## bare W(110) surface versus an amorphous Si3N4 surface with 4.3 NH2 per nm² and 4.3 NH per nm², initial uptake of HfCl4 after the inhibitor (dimethylamino)dimethyl(octyl)silane (100 Pa; a full layer wherever it stays), precursor supplied at 10 Pa
transition-state theory on optB88-vdW//r2SCAN+rVV10 (no better than guessing on published processes) results
remark: r2SCAN+rVV10 missed its lab check on sticking probabilities; first steps on ideal surfaces, not a film's selectivity; one patch of a glass that a learned potential made; the limits are for a further step that takes 1 s or no time; the slab has a lower form; this approach missed its lab check on selectivity; uptake on Si3N4 may be too high; uptake on W(110) is rough
lower limit of log10 of the uptake rate on W(110) over that on Si3N4 (350 °C): -7.2
upper limit of log10 of the uptake rate on W(110) over that on Si3N4 (350 °C): -4.4